First-principles data

quartz (silicon dioxide) (P3_221, trigonal), -1% equibiaxial strain in (0001) | PBE+D4 (remark: doubtful: the differences between the cells may be largely numerical noise or rounding) | electron effective mass 0.49 electron masses; vs measured: SiO2 (amorphous): electron mass 0.5 m_e (film, tunnelling effective mass, thermally grown thin oxide, Fowler-Nordheim tunnelling)
CdZn5S5Se (P3m1, trigonal), +2% equibiaxial strain in (11-20) | HSE06@PBE | calculated smallest direct gap 1.942 eV
MgZnSnO4 (Imma, orthorhombic), at 6 gigapascals | DFT (PBEsol) | longest distance from Zn to its first shell of neighbours 2.142 Å | change in volume -3.696 %
ScNbPt2 (Amm2, orthorhombic) | AM05 | density of states within about 0.2 eV of the Fermi level 0.671 states/eV per atom | mean Fermi velocity 3.207 10⁵ m/s